Computed values

Formula  Symmetry  Theory  Result
YAu2Zn5  Immm  GGA-PBEsol  energy of formation -0.4 eV per atom
NbVInC  P-3m1  r²SCAN+SOC  density of states within about 0.2 eV of the Fermi level 0.594 states/eV per atom